Q: What does r2SCAN+rVV10 give for a Si dangling bond (backed by two N and one O) near the interface of Si2N2O on Si(001) (3.5 Å into the amorphous Si2N2O from interface 1, total charge 0, reaction: Si-H + H2O → Si-OH + H2) (remark: one path at one site in one model; not checked against measurements)?
A: The initial-state energy relative to the isolated neutral passivated site and gas-phase H₂O is -0.22 eV, the relative energy of the transition structure (zero: neutral passivated defect alone + gaseous H₂O) is 1.42 eV and the energy of the final configuration relative to an isolated uncharged passivated centre and one H₂O molecule in vacuum is -0.33 eV.

Task: estimate the RPBE result for a Si dangling bond (backed by one Ge, one O and one Si) near the interface of HfO2/SiO2 on Si0.75Ge0.25(001) strained to Si (0.6 Å into the Si0.75Ge0.25 from interface 1, the upper (001) face of Si0.75Ge0.25 against SiO2, total charge 0, reaction: Si-F + H2O → Si-OH + HF) (remark: one path at one site in one model; not checked against measurements).
Answer: initial-state energy relative to the isolated neutral passivated site and gas-phase H₂O -0.98 eV and energy of the final configuration relative to an isolated uncharged passivated centre and one H₂O molecule in vacuum 0.83 eV